DFT results

Crystal, Symmetry, Theory, Result
Be2Cd5S7, R3m, DFT (PBEsol), theoretical density 4.411 g/cm3; avg. NN distance r_NN 2.337 Å; cell parameter a 3.906 Å; lattice constant c 68.77 Å; average distance from the Be site to its 4 nearest neighbors 2.257 Å
Zn2MgS3, P3m1, DFT (PBE), theoretical density 3.292 g/cm3; avg. NN distance r_NN 2.371 Å; cell parameter a 3.906 Å; lattice constant c 9.593 Å; average distance from the S site to its 4 nearest neighbors 2.394 Å